## Al2GeSe in I-42d, (001) biaxial strain, ε = +3%
r2SCAN meta-GGA results
strain normal to the (001) plane: -2.834 %